Simulation summary

* wurtzite AlN (P63mc), Hf on Al's site next to Si on Al's site, charge +1, spin 1/2, about C1 symmetry, nucleus: Al with 4 N at 1.88 to 1.91 Å, 5.33 Å from the atom with the most spin: r²SCAN on HSE06 geometries (remark: sensitive to the k-mesh) ²⁷Al CQ 1.64 MHz, spin density integrated over the atom's Voronoi cell 0.005 electrons
* amorphous In-Zn oxide (In:Zn = 1:3), Zn atom (bonded to 4 O; 3.94 Å from the defect) at interstitial H (charge -1; as H on metal; nearest metals Zn at 1.6 Å, Zn at 1.9 Å, In at 2.2 Å, Zn at 3.0 Å and Zn at 3.1 Å): LAK on r²SCAN geometries (remark: such values missed their lab check; a learned potential made the glass; usually not the lowest form at this charge) ⁶⁷Zn quadrupole coupling constant (C_Q) -16.9 MHz